Au6MnTi (space group C2/m)
functional: HSE06
density of states within about 0.2 eV of the Fermi energy: 0.256 states/eV per atom
spin polarization around the Fermi energy: -10.21 %
maximum local spin moment: 4.601 Bohr magnetons

AcCsTe2 (space group P63/mmc)
functional: SevenNet-l3i5 (machine-learned potential)
V/N: 47 Å³ per atom